With DFT (PBEsol), we obtain for LaNi3 [R-3m] (-0.5% biaxial strain in the (0001) plane) an energy relative to the unstrained cell of 0.515 meV/atom and a mean in-plane stress, positive in tension of -1.186 GPa.
Calculations on LiTl2InF6 [Fm-3m, No. 225] ([001] axis strained uniaxially by +2%) with vdW-DF2 yield an energy relative to the unstrained cell of 0.474 meV/atom and a uniaxial stress, positive in tension of 0.444 GPa.
Calculations on CsPbFBr2 [P4/mmm, No. 123] (-2.25% axial strain along [110] at fixed cross-section) with MACE-MPA-0+D3(BJ) (machine-learned potential) yield an energy relative to the unstrained cell of 1.877 meV/atom and a uniaxial stress, positive in tension of -0.765 GPa.
With Stillinger-Weber (force field), we obtain for wurtzite ZnSe [P63mc] (+1.6% uniaxial strain along [0001]) an energy relative to the unstrained cell of 1.457 meV/atom and a uniaxial stress, positive in tension of 1.311 GPa.
With DFT (PBE), we obtain for an atomically thin sheet of GeSSe (in-plane ε_xx = ε_yy = +4%) an energy relative to the unstrained cell of 30.87 meV/atom and a mean in-plane stress, positive in tension of 3.292 N/m.
Calculations on WCrB8 [C2/m] (+2.4% biaxial strain in the (010) plane) with PET-OMat-S (machine-learned potential) yield an energy relative to the unstrained cell of 20.35 meV/atom and a mean in-plane stress, positive in tension of 16.08 GPa.
Calculations on Hf3Ru3As2P [P-6, No. 174] ((11-20)-plane biaxial strain: +3%) with PET-MAD-S 1.6 (machine-learned potential) yield an energy relative to the unstrained cell of 27.57 meV/atom and a mean in-plane stress, positive in tension of 9.010 GPa.
Calculations on Ga3AlN4 [Cm] (+3% uniaxial strain along [001]) with GFN1-xTB (tight binding) yield an energy relative to the unstrained cell of 5.045 meV/atom and a uniaxial stress, positive in tension of 4.205 GPa.
With DFT (PBEsol), we obtain for Y3C2Br [P-3m1, No. 164] ((0001)-plane biaxial strain: -1.5%) an energy relative to the unstrained cell of 6.847 meV/atom and a mean in-plane stress, positive in tension of -3.541 GPa.
Calculations on an atomically thin sheet of ordered In0.5Ga0.5Se (in-plane ε_xx = ε_yy = +1%) with DFT (PBEsol) yield an energy relative to the unstrained cell of 1.470 meV/atom and a mean in-plane stress, positive in tension of 0.781 N/m.
Calculations on ZrTa2N3 [C2/m, No. 12] ([001] axis strained uniaxially by +0.75%) with PET-OMat-S (machine-learned potential) yield an energy relative to the unstrained cell of 0.320 meV/atom and a uniaxial stress, positive in tension of 1.210 GPa.
Calculations on ZrSe2 [P-3m1] (-4.5% uniaxial strain along [11-20]) with PBE+rVV10L yield an energy relative to the unstrained cell of 16.86 meV/atom and a uniaxial stress, positive in tension of -4.530 GPa.